Calculated properties

Zr-O bond-breaking reaction in aqueous etching of Zr silicate by the F⁻ ion (cluster model Zr(OH)<sub>3</sub>-OSi(OH)<sub>3</sub>), 3 additional explicit waters, etchant concentration 1 mol/L, via initial coordination of the entering group to the metal by LC-ωPBE-D3(BJ)/SMD//B3LYP-D4 (remark: this method missed its lab check; the change with temperature is unreliable; the metal has fewer neighbors than in many solids, so may react far more easily than its film; the metal may hold too few waters; ωB97M-V's barriers on metals are below measured ones; forms with a further bridge, which can be much lower, were left out) => log10 of the Eyring rate per bond in s⁻¹ (80 °C, 1 mol/L of etchant) 5.5
wurtzite ZnO (P63mc), Mg on Zn's site next to a vacancy of Zn, charge +1, spin 3/2, about Cs symmetry, nucleus: Zn with 4 O at 1.94 to 2.01 Å, 2.01 Å from the atom with the most spin, mean of 2 alike by r2SCAN on HSE06 geometries => quadrupole coupling eQVzz/h of ⁶⁷Zn 12.5 MHz, net spin on the atom (in its Voronoi cell) 0.018 electrons
uncoated Cu<sub>2</sub>O(111) substrate, ordered monolayer of the phosphonic acid C6H7O3P (R-PO(OH)2 → RPO3H* + H*, R = phenyl, H* on a surface anion), coverage 3.23 molecules nm⁻², 1 per surface cell by BEEF-vdW on rev-vdW-DF2 geometries (remark: this kind of calculation missed its lab check; such changes were mostly too negative; a non-stoichiometric surface may be more stable; includes a rearrangement of the surface) => change in work function on coating (the step in the vacuum level, with no band bending) -0.90 eV
baddeleyite-type hafnia, Co<sub>i</sub> center, N↑ − N↓ equivalent to 0 μB at q = -1 and 1 μB at q = -2 by DD-r2SCAN (remark: one charge is never the lowest (negative U); one vibration describes it poorly; the host also self-traps holes; such values missed their lab check) => emission width at 0 K (hole capture at charge -2) 0.43 eV
InGaZnO<sub>4</sub> in a low-density amorphous state at 4.75 g/cm³, In atom (bonded to 5 O; 2.87 Å from the defect) at interstitial H (charge +1; as a hydroxyl; nearest metals Zn at 2.4 Å, Zn at 2.4 Å, Ga at 2.7 Å, In at 2.9 Å and Zn at 3.4 Å) by LAK on r2SCAN geometries (remark: such values missed their lab check, which had only other elements; a learned potential made the glass; the sign means little, as η is near 1) => quadrupole coupling C_Q of ¹¹⁵In 167 MHz
initially bare Cu(111), after adsorbing 9.1 F per nm², removal of one surface atom as CuF(g), 0.66 nm² cell by RPBE//r2SCAN+rVV10 (remark: not checked against measurements; an upper bound) => removal energy (at the easiest site found, with any ligands taken from the surface) 2.17 eV
reaction [Hf(OH)<sub>4</sub>(H<sub>2</sub>O)<sub>2</sub>] + C<sub>2</sub>H<sub>4</sub>O<sub>3</sub> ⇌ [Hf(C<sub>2</sub>H<sub>2</sub>O<sub>3</sub>)(OH)<sub>2</sub>(H<sub>2</sub>O)<sub>3</sub>] + H<sub>2</sub>O in aqueous solution, ligand, in any protonation state: glycolate by LC-ωPBE-D3(BJ)/SMD//B3LYP-D4 with no outer waters (remark: not checked against measurements, and ωB97M-V/SMD's mean absolute error on binding constants is 8.1 log units) => log10 of the equilibrium constant at 25 °C 5.3
aqueous-phase reaction between H<sub>2</sub>O and SiCl(OH)<sub>3</sub> forming HCl and Si(OH)<sub>4</sub>, purely implicit solvation in pure water, undissociated molecules at 1 M by LC-ωPBE-D3(BJ)/SMD//B3LYP-D4 (remark: checked against only a few measurements) => Gibbs energy of reaction at 25 °C -8.0 kJ/mol
atomic Al overlayer on RuAl(110) with both Al and Ru exposed, in-plane cell area 1.01 nm² by rev-vdW-DF2 => work function (7.9 per nm²) 4.12 eV, mean Bader charge per adsorbate (7.9 per nm²) 0.88 e, work function (8.9 per nm²) 4.28 eV, mean Bader charge per adsorbate (8.9 per nm²) 0.81 e, work function (9.9 per nm²) 4.38 eV, mean Bader charge per adsorbate (9.9 per nm²) 0.73 e
ZrBe2 (P6/mmm) by PBEsol (remark: not checked against measurements; the lattice has imaginary phonons at 295 K in one or more functionals) => Fermi surface area summed over both spins 31.3 Å⁻², mean Fermi velocity 4.35 ×10⁵ m/s, density of states at the Fermi level 0.613 states/(eV atom)
alpha-quartz SiO2 (P3221), N on O's site next to interstitial F, charge +1, spin 1/2, about C1 symmetry, nucleus: Si with 3 O at 1.58 to 1.59 Å and 1 N at 1.85 Å, 1.85 Å from the atom with the most spin by r2SCAN on HSE06 geometries (remark: the isotropic part lacks core polarization) => isotropic ²⁹Si hyperfine coupling a 25.4 MHz, axial ²⁹Si hyperfine coupling b (A∥ = a + 2b) 0.36 MHz
indium zinc oxide (amorphous, 1 In per 3 Zn), In atom (neighbours O at 2.12, 2.16, 2.21, 2.23, 2.28 and 2.28 Å; nearest metal Zn at 3.05 Å; 3.59 Å from the defect) at an O vacancy (charge +1; the missing O was bonded to 2 In and 1 Zn; nearest metals Zn at 1.8 Å, In at 2.2 Å, In at 2.3 Å, Zn at 3.2 Å and Zn at 3.3 Å) by HSE06 on r2SCAN geometries (remark: not checked against measurements; a learned potential made the glass; it may ionize in a larger cell; this method's Ga and In couplings were 30 to 70% too small in two measured radicals; the isotropic part lacks core polarization; this form is never the stable one in HSE06) => isotropic ¹¹⁵In hyperfine coupling 55.4 MHz, principal ¹¹⁵In hyperfine value (smallest in size) 54.6 MHz, principal ¹¹⁵In hyperfine value (middle in size) 54.8 MHz, principal ¹¹⁵In hyperfine value (largest in size) 56.7 MHz